Computed values

Within r2SCAN with the gap of HSE06, with independent particles, AlAsGe2In2Li2 in No. 9 is found to have a k (film, λ = 365 nm) of 2.50 and a real part of the film's complex refractive index at 365 nm of 4.10. RuSeSi in No. 14 was studied in r2SCAN+rVV10 with the gap of HSE06, with independent particles, where its k (film, λ = 365 nm) equals 1.64 and its real part of the film's complex refractive index at 365 nm equals 4.04. Within r2SCAN+rVV10, with independent particles, Si4TaW in No. 123 is found to have a k (film, λ = 365 nm) of 2.39 and a real part of the film's complex refractive index at 365 nm of 3.97. Ge3Ir2Te3 in R-3 was studied in r2SCAN with the gap of HSE06, with independent particles, where its k (film, λ = 365 nm) equals 2.62 and its real part of the film's complex refractive index at 365 nm equals 4.62. HfRh4SbSc3Te3 in No. 111 was studied in r2SCAN with the gap of HSE06, with independent particles, where its k (film, λ = 365 nm) equals 2.28 and its real part of the film's complex refractive index at 365 nm equals 3.57. Within r2SCAN, with independent particles, Mo2Os2N in P-6m2 is found to have a k (film, λ = 365 nm) of 3.97 and a real part of the film's complex refractive index at 365 nm of 4.15. Within r2SCAN with the gap of HSE06, with independent particles, galena (lead sulphide) in No. 225 is found to have a k (film, λ = 365 nm) of 3.22 and a real part of the film's complex refractive index at 365 nm of 4.65. Within r2SCAN with the gap of HSE06, with independent particles, Ba3LaSb3 in R3c is found to have a k (film, λ = 365 nm) of 1.51 and a real part of the film's complex refractive index at 365 nm of 2.86. Within r2SCAN+U, with independent particles, FeIrO2 in No. 166 is found to have a k (film, λ = 365 nm) of 1.91 and a real part of the film's complex refractive index at 365 nm of 1.66. Within r2SCAN, with independent particles, IrRe4W2 in No. 63 is found to have a k (film, λ = 365 nm) of 3.15 and a real part of the film's complex refractive index at 365 nm of 3.48. Ni2O8Rh3 in No. 166 was studied in r2SCAN+U, with independent particles, where its k (film, λ = 365 nm) equals 0.65 and its real part of the film's complex refractive index at 365 nm equals 2.99. Within r2SCAN, with independent particles, LiNb2O4 in No. 58 is found to have a k (film, λ = 365 nm) of 1.01 and a real part of the film's complex refractive index at 365 nm of 3.06.